Computed values

Ga7P4Sb3 [P1] by GGA-PBE => lattice constant a 4.108 Å, lattice constant b 7.113 Å, lattice constant c 12.26 Å
SnSi7 [Pmm2] by GGA-PBE => lattice constant a 3.962 Å, lattice constant b 7.935 Å, lattice constant c 5.617 Å